Calculated properties

Crystal & Theory & Remark & std. dev. over sites of the occupied H KS level, charge -1 [eV] \\
\hline
a-In-Sn-O (In:Sn = 1:1) containing an H_i defect & HSE06 (relaxed in HSE06) & a learned potential made the glass; probably too shallow; leaves out levels buried in the valence band & 0.26 \\
H interstitial in amorphous In-Al-Zn-O (In:Al:Zn = 3:1:2) & HSE06 hybrid DFT & a learned potential made the glass; probably too shallow; leaves out levels buried in the valence band & 0.20 \\